{"formula": "Cu2InGaO4", "sg": "#164", "case": "uniaxial strain ∥ [0001]: +1.5%", "xc": "GW (G0W0 from PBE)", "computed bandgap [eV]": 1.50}
{"formula": "zinc-blende HfC", "sg": "F-43m", "xc": "r2SCAN", "ΔEf [eV atom⁻¹]": -0.50, "expt.": "HfC (cubic face-centered, Fm-3m): formation enthalpy -55 kcal/mol, or -1.19 eV/atom"}
{"formula": "Cu2InGaSe4", "sg": "#82", "case": "-1% biaxial strain parallel to (001)", "xc": "LDA", "computed bandgap [eV]": 0.00}
{"formula": "Si2CGe", "sg": "#156", "xc": "PBEsol", "mean density of states in a window of roughly ±0.2 eV centred on EF [states/eV per atom]": 0.195}
{"formula": "Ti4H5", "sg": "P-42m", "case": "+1.5% biaxial strain in the (001) plane", "xc": "PBEsol", "cell volume per atom [Å³/atom]": 8.9}
{"formula": "FePd2Ni3", "sg": "#99", "case": "in the unit cell of FeCo2Ni3", "xc": "PBEsol", "total magnetic moment per atom [μB/atom]": 0.82}
{"formula": "Cs3NbO8", "sg": "#121", "case": "in the unit cell of Rb3NbO8", "xc": "r2SCAN", "computed minimum direct energy gap [eV]": 3.598}
{"formula": "Na4SnS4", "sg": "P-421c", "case": "+1% uniaxial strain along [110]", "xc": "r2SCAN", "electron band mass [m_0]": 0.36}